{"formula": "MnPt2Sn4", "sg": "R-3m", "xc": "LDA", "magnetic moment [μB per atom]": 0.52}
{"formula": "TiVO3 (110)", "sg": "No. 11", "case": "t_film = 9.8 Å", "xc": "PBEsol", "surface energy [J/m²]": 1.47}
{"formula": "Ca2NbPt3Ge4", "sg": "No. 115", "case": "neutral Ge vacancy defect (VGe) (site 1 of 3), 30-atom simulation cell", "xc": "optB88-vdW", "density of states within about 0.4 eV of the Fermi level [states/eV per atom]": 0.489}
{"formula": "YPd3Se4", "sg": "No. 223", "case": "neutral Se vacancy defect (VSe), 32-atom simulation cell", "xc": "PBEsol", "calculated gap between filled and empty levels [eV]": 0.000}
{"formula": "Fe2IrRh6 (001)", "sg": "No. 12", "case": "t_film = 12.9 Å", "xc": "BEEF-vdW", "magnetic moment [μB per atom]": 0.69}
{"formula": "Ti5Mo3", "sg": "No. 123", "xc": "PET-OMAD-S (machine-learned potential)", "shear modulus (Hill average) [GPa]": 10.83, "Young's modulus (Hill average) [GPa]": 31.65, "elastic constant C11 [GPa]": 189.7, "elastic constant C12 [GPa]": 111.8, "elastic constant C13 [GPa]": 110.2, "elastic constant C33 [GPa]": 160.4}
{"formula": "Co4Ga3Al", "sg": "No. 123", "xc": "r2SCAN", "formation energy [eV per atom]": -0.27}
{"formula": "Zr3GeO (100)", "sg": "No. 63", "case": "t_film = 7.0 Å", "xc": "r2SCAN", "mean distance to the nearest neighbour [Å]": 2.322, "distance between the film's outermost nuclei [Å]": 5.633, "shortest distance between two atoms [Å]": 2.182}
{"formula": "Sc3Rh2Al (110)", "sg": "No. 123", "case": "t_film = 4.6 Å", "xc": "PBEsol", "remark": "doubtful", "density of states within about 0.2 eV of the Fermi level [states/eV per atom]": 0.733}
{"formula": "Mn6FePt", "sg": "No. 123", "case": "Os-for-Fe substitution (OsFe), on 1 of 4 sublattice sites", "xc": "mBEEF", "remark": "doubtful", "density of states within about 0.4 eV of the Fermi level [states/eV per atom]": 0.974, "spin polarisation near the Fermi level [%]": -8.85, "net spin moment of the cell [μB]": 44.59, "largest spin moment on one atom [μB]": 3.111}
{"formula": "Ba2ZnSi2O7", "sg": "C2/c", "xc": "r²SCAN+D3(BJ)", "formation energy [eV per atom]": -3.03}
{"formula": "PtPd3Ni4 (100)", "sg": "No. 139", "case": "t_film = 3.8 Å", "xc": "PBEsol", "surface energy [J/m²]": 2.15}
{"formula": "B2 RuAl", "case": "Li-for-Al substitution (LiAl), on 1 of 16 sublattice sites", "xc": "PBEsol", "density of states within about 0.4 eV of the Fermi level [states/eV per atom]": 0.822}
{"formula": "rutile MoO2", "sg": "P42/mnm", "xc": "r2SCAN", "remark": "doubtful: differences from other cells or methods may come from unequal k-meshes, smearings or other settings", "largest spin moment on one atom [μB]": 1.365}
{"formula": "BaLa2ZnO5", "sg": "No. 140", "case": "Cd-for-Zn substitution (CdZn), on 1 of 4 sublattice sites", "xc": "r²SCAN+D3(BJ)-ATM", "substitution energy [eV]": 1.63}
{"formula": "Sc2AsSb", "sg": "No. 123", "xc": "mBEEF", "density of states within about 0.4 eV of the Fermi level [states/eV per atom]": 0.135}
{"formula": "Y2Sc2GaN5", "sg": "R-3m", "case": "neutral Y vacancy, 30-atom cell", "xc": "r2SCAN", "remark": "doubtful: the moment doesn't fit the electron count, so bands are partly filled on this k-mesh", "calculated widest gap near the Fermi level [eV]": 1.341, "calculated gap between filled and empty levels [eV]": 0.000}
{"formula": "AlSiO3 (10-10)", "sg": "No. 162", "case": "t_film = 16.4 Å", "xc": "HSE06", "electron affinity [eV]": 1.60}
{"formula": "ScAlGe (010)", "sg": "No. 63", "case": "t_film = 9.8 Å", "xc": "HSE06", "calculated band gap [eV]": 0.00}
{"formula": "CdZn2S3 (100)", "sg": "No. 44", "case": "t_film = 3.9 Å", "xc": "HSE06", "mean distance to the nearest neighbour [Å]": 2.293, "distance between the film's outermost nuclei [Å]": 2.253, "shortest distance between two atoms [Å]": 2.256}
{"formula": "Ca2NiN2", "sg": "No. 139", "case": "Pd-for-Ni substitution (PdNi), on 1 of 6 sublattice sites", "xc": "r2SCAN", "largest spin moment on one atom [μB]": 1.133}
{"formula": "chalcopyrite AgAlTe2", "case": "Bi dopant on an Al site, 1 out of 8", "xc": "HSE06", "lattice constant a [Å]": 6.421, "lattice constant c [Å]": 12.31, "mean distance from the doped site to its 4 nearest neighbours [Å]": 2.994, "change in volume per atom [%]": 2.890}
{"formula": "Ni2ZrGe2 (100)", "sg": "No. 139", "case": "t_film = 3.8 Å", "xc": "PBEsol", "density of states within about 0.2 eV of the Fermi level [states/eV per atom]": 0.816}
{"formula": "CoNi2", "sg": "No. 141", "xc": "PET-OMat-S (machine-learned potential)", "volume [Å³ per atom]": 10.8}
{"formula": "Ca3Ga2P4", "sg": "No. 15", "xc": "HSE06", "calculated widest gap near the Fermi level [eV]": 1.677, "calculated gap between filled and empty levels [eV]": 1.677}
{"formula": "NbPt6In", "sg": "No. 123", "case": "neutral C interstitial defect (C_i), 32-atom simulation cell", "xc": "PBEsol", "density of states within about 0.4 eV of the Fermi level [states/eV per atom]": 0.598}
{"formula": "BaVNiAs2 (100)", "sg": "No. 119", "case": "t_film = 5.9 Å", "xc": "r2SCAN", "density of states within about 0.2 eV of the Fermi level [states/eV per atom]": 0.439, "spin polarisation near the Fermi level [%]": 18.59, "largest spin moment on one atom [μB]": 2.038}
{"formula": "BaMgGe", "sg": "Pnma", "xc": "r2SCAN", "formation energy [eV per atom]": -0.59}
{"formula": "FeCoPt6Ni6", "sg": "Cm", "xc": "r2SCAN", "mean distance from Co to its 12 nearest neighbours [Å]": 2.605, "mean distance from Fe to its 12 nearest neighbours [Å]": 2.611}
{"formula": "TiAuIn", "sg": "No. 63", "xc": "PBEsol+DMFT", "largest lasting moment of a d shell in the paramagnet [μB]": 0.582, "largest instantaneous moment of a d shell [μB]": 1.773, "mass enhancement of the quasiparticles": 1.468}
{"formula": "BaI2O6 (110)", "sg": "No. 15", "case": "t_film = 12.3 Å", "xc": "r²SCAN+D3(BJ)-ATM", "ionization energy [eV]": 6.58}
{"formula": "PtPd2Au (11-20)", "sg": "No. 166", "case": "t_film = 11.1 Å", "xc": "MS-PBEl", "remark": "doubtful: it includes the strain energy of another functional's geometry", "surface energy [J/m²]": 1.63}